With LAK on r2SCAN geometries, we obtain for a Zn atom (neighbours O at 2.01, 2.02, 2.03 and 2.47 Å; H at 1.71 Å; nearest metal Zn at 2.81 Å; 1.71 Å from the defect) at interstitial H (charge -1; as H on metal; nearest metals Zn at 1.7 Å, In at 1.9 Å, Zn at 2.9 Å, In at 2.9 Å and In at 3.4 Å) in low-density amorphous InGaZnO4 (5.53 g/cm³) (remark: such values missed their lab check; a learned potential made the glass; usually not the lowest form at this charge) a ⁶⁷Zn quadrupole coupling constant (C_Q) of -18.9 MHz and an electric field gradient asymmetry parameter of 0.65.
Calculations on a Zn atom (bonded to 4 O; 2.57 Å from the defect) at interstitial H (charge +1; as a hydroxyl; nearest metals Ga at 2.5 Å, Zn at 2.6 Å, Zn at 2.6 Å, Ga at 2.7 Å and In at 2.7 Å) in a-InGaZnO (In:Ga:Zn = 1:1:2) with HSE06 on r2SCAN geometries (remark: such values missed their lab check; a learned potential made the glass; the sign means little, as η is near 1) yield a ⁶⁷Zn quadrupole coupling constant (C_Q) of 12.7 MHz.
With LAK on r2SCAN geometries, we obtain for a Zn atom (bonded to 4 O; 2.57 Å from the defect) at interstitial H (charge -1; as a hydroxyl; nearest metals Ga at 2.3 Å, Zn at 2.6 Å, Ga at 2.7 Å, Zn at 2.9 Å and Zn at 3.3 Å) in a-InGaZnO (In:Ga:Zn = 1:3:2) (remark: such values missed their lab check; a learned potential made the glass; metals trap two of the electrons, and in HSE06 such forms are almost never as stable as charge +1) a ⁶⁷Zn quadrupole coupling constant (C_Q) of 14.0 MHz.
Calculations on a Zn atom (bonded to 5 O; 3.11 Å from the defect) at an O vacancy (charge 0; the missing O was bonded to 1 In and 2 Zn; nearest metals In at 1.2 Å, Zn at 2.3 Å, Zn at 2.4 Å, In at 3.0 Å and Zn at 3.1 Å) in amorphous In-Ga-Zn oxide (In:Ga:Zn = 2:1:3) with r²SCAN (remark: such values missed their lab check; a learned potential made the glass; includes a lasting rearrangement of the glass) yield a ⁶⁷Zn quadrupole coupling constant (C_Q) of -14.9 MHz and an electric field gradient asymmetry parameter of 0.49.
Calculations on a Zn atom (bonded to 4 O; 3.15 Å from the defect) at an O vacancy (charge 0; the missing O was bonded to 1 In and 3 Zn; nearest metals Zn at 1.7 Å, Zn at 1.9 Å, In at 2.2 Å, Zn at 2.4 Å and Zn at 3.1 Å) in a-InZnO (In:Zn = 1:3) with LAK on r2SCAN geometries (remark: such values missed their lab check; a learned potential made the glass; it may ionize in a larger cell) yield a ⁶⁷Zn quadrupole coupling constant (C_Q) of 20.3 MHz.
Calculations on a Zn atom (bonded to 4 O; 3.69 Å from the defect) at interstitial H (charge -1; as H on metal; nearest metals In at 1.7 Å, Zn at 2.3 Å, Ga at 3.0 Å, In at 3.4 Å and In at 3.4 Å) in a-InGaZnO (In:Ga:Zn = 2:1:1) with r²SCAN (remark: such values missed their lab check; a learned potential made the glass; usually not the lowest form at this charge) yield a ⁶⁷Zn quadrupole coupling constant (C_Q) of -23.9 MHz and an electric field gradient asymmetry parameter of 0.49.
Calculations on a Zn atom (bonded to 4 O; 3.78 Å from the defect) at interstitial H (charge +1; as a hydroxyl; nearest metals Zn at 2.5 Å, In at 2.7 Å, Ga at 2.8 Å, Ga at 3.0 Å and In at 3.1 Å) in a-InGaZnO (In:Ga:Zn = 3:1:2) with HSE06 on r2SCAN geometries (remark: such values missed their lab check; a learned potential made the glass; the structure isn't a minimum in HSE06; the sign means little, as η is near 1) yield a ⁶⁷Zn quadrupole coupling constant (C_Q) of -19.1 MHz.
Calculations on a Zn atom (bonded to 3 O; 3.36 Å from the defect) at interstitial H (charge +1; as a hydroxyl; nearest metals Zn at 2.3 Å, Zn at 2.4 Å, Zn at 2.5 Å, Zn at 2.7 Å and Zn at 2.7 Å) in a-GaZnO (Ga:Zn = 1:5) with HSE06 on r2SCAN geometries (remark: such values missed their lab check; a learned potential made the glass; includes a lasting rearrangement of the glass) yield a ⁶⁷Zn quadrupole coupling constant (C_Q) of 53.6 MHz.
Calculations on a Zn atom (bonded to 3 O; to 4 O without the defect; 2.43 Å from the defect) at an O vacancy holding one H (charge +1; as H on metal; the missing O was bonded to 1 Ga and 3 Zn; nearest metals Ga at 1.8 Å, Zn at 1.9 Å, Zn at 2.4 Å, Zn at 3.0 Å and Zn at 3.2 Å) in amorphous Ga-Zn oxide (Ga:Zn = 1:2) with HSE06 on r2SCAN geometries (remark: such values missed their lab check; a learned potential made the glass) yield a ⁶⁷Zn quadrupole coupling constant (C_Q) of 52.8 MHz.
Calculations on a Zn atom (bonded to 4 O; 3.54 Å from the defect) at an O vacancy (charge 0; the missing O was bonded to 4 In; nearest metals In at 1.7 Å, In at 1.8 Å, In at 2.5 Å, Zn at 2.9 Å and In at 2.9 Å) in amorphous In-Zn oxide (In:Zn = 1:2) with LAK on r2SCAN geometries (remark: such values missed their lab check; a learned potential made the glass; includes a lasting rearrangement of the glass) yield a ⁶⁷Zn quadrupole coupling constant (C_Q) of -13.3 MHz.
With r²SCAN, we obtain for a Zn atom (bonded to 5 O; 3.52 Å from the defect) at an O vacancy (charge +2; the missing O was bonded to 3 In; nearest metals In at 2.1 Å, In at 2.4 Å, In at 2.5 Å, Ga at 3.1 Å and Zn at 3.5 Å) in amorphous In-Ga-Zn oxide (In:Ga:Zn = 5:1:3) (remark: such values missed their lab check; a learned potential made the glass) a ⁶⁷Zn quadrupole coupling constant (C_Q) of 19.9 MHz and an electric field gradient asymmetry parameter of 0.55.
With r²SCAN, we obtain for a Zn atom (bonded to 4 O; 2.36 Å from the defect) at an O vacancy holding two H (charge +2; as one H on metal and a hydroxyl; the missing O was bonded to 2 Ga and 1 Zn; nearest metals Ga at 1.8 Å, Zn at 1.9 Å, Ga at 2.0 Å, Ga at 3.2 Å and Ga at 3.4 Å) in a-InGaZnO (In:Ga:Zn = 1:1:4) (remark: such values missed their lab check; a learned potential made the glass) a ⁶⁷Zn quadrupole coupling constant (C_Q) of -15.1 MHz and an electric field gradient asymmetry parameter of 0.73.